DFT results

With r2SCAN meta-GGA, we obtain for 8H-silicon carbide in P63mc (temperature: 300, carriers: holes, doping: 19) a relative contribution of polar optical phonons to hole scattering in the pure crystal at 300 K of 38 %, an inverse hole lifetime due to polar phonons in the impurity-free crystal at 300 K of 1.6 per ps, a hole deformation potential of 4.2 eV, a high-frequency dielectric constant used as input to AMSET of 6.6, an ε_static as supplied to AMSET of 9.9 and an effective polar-optical-phonon (POP) energy of 121 meV.